When the initial uptake of MoCl5 after the inhibitor trimethoxy(phenyl)silane (100 Pa; a full layer wherever it stays) on bare W(110) vs. amorphous Si3N4, NH2 and NH densities 4.3 and 4.3 nm⁻² (precursor supplied at 10 Pa) is calculated with transition-state theory on rev-vdW-DF2//r2SCAN+rVV10 (no better than guessing on published processes) (remark: this method missed its lab check on sticking probabilities; first steps on ideal surfaces, not a film's selectivity; one patch of a glass that a learned potential made; the slab has a lower form; this approach missed its lab check on selectivity; uptake on Si3N4 may be too high; uptake on W(110) may be too high), the orders of magnitude by which uptake on W(110) is faster than on Si3N4 at 250 °C is 0.0 and the orders of magnitude by which uptake on W(110) is faster than on Si3N4 at 400 °C is 0.5.